First-principles data

Calculations on Co₃Ni₄Si₄ (P3m1) with DFT-LDA yield an average DOS within approximately ±0.4 eV of the Fermi level of 0.709 states/eV per atom.
With PBE+U, we obtain for Rb₃NiGe₂O₇ (C2/c) an a-axis length of 9.457 angstrom, a b-axis length of 17.00 angstrom, a unit cell dimension c of 7.694 angstrom and an interaxial angle β in the conventional cell of 127.0 °.
With SevenNet-l3i5 (machine-learned potential), we obtain for AgPbAs (P42/mmc) (at 1.5 GPa) (remark: without LO-TO splitting) a top zone-centre optical mode of 244 cm⁻¹.
Calculations on Mo₉PtRuCu (P4mm) with MACE-MPA-0 (machine-learned potential) yield a volume of 15.3 Å³/atom.
Calculations on SnGeO₄ (P2₁/c) (+0.75% biaxial strain in the (100) plane) with GGA-PBE yield a volume of 11.2 Å³/atom.
Calculations on LiNa2SbI6 (P4/m) with GGA-PBE yield a ΔH_f of -0.88 eV per atom.
Calculations on TaWCo₃Cu (R3m) (+1% biaxial strain in the (0001) plane) with DFT-LDA yield a volume of 12.0 Å³/atom.
With PET-OMat-S (machine-learned potential), we obtain for SiMo (Pm3̄m) a volume of 14.1 Å³/atom.
With GGA-PBE, we obtain for Ni3Sb (R-3m) a ΔH_f of 0.38 eV per atom. Measurements on Ni3Sb (δ, Pmmn) find a formation enthalpy of -75.3 kJ/mol.
Calculations on K2PdCl4 (P4/mmm) (+3.6% biaxial strain in the (100) plane) with PET-OMAD-S (machine-learned potential) yield a strain energy E_s of 6.553 meV per atom and an average in-plane stress (σ_xx + σ_yy)/2 (tensile > 0) of 0.947 GPa.
Calculations on Zn₂SSe (P3m1) (-3.6% biaxial strain in the (0001) plane, other dimensions held) with GGA-PBEsol (remark: doubtful) yield a strain energy E_s of 30.89 meV per atom.
With PET-MAD-S 1.6 (machine-learned potential), we obtain for Zr₄C₃N (Pm3̄m) a ΔH_f of -1.33 eV per atom.
Calculations on Si₅CGe₄ (I4̄m2) (+2% biaxial strain in the (001) plane) with GFN1-xTB (tight binding) yield a calculated smallest valence-to-conduction band gap at the same k-point of 0.362 eV.
With GGA-PBE, we obtain for AgCu3O8 (Amm2) an a-axis length of 9.627 angstrom, a b-axis length of 2.871 angstrom, a unit cell dimension c of 10.29 angstrom, a density of 4.982 g cm⁻³ and a mean nearest-neighbour distance of 1.904 angstrom.
Calculations on TaNbS4 (P-3m1) with optB88-vdW yield a ΔH_f of -1.32 eV per atom.
Calculations on CuS (C2/c) with GGA-PBEsol yield a closest interatomic contact involving copper of 2.264 angstrom.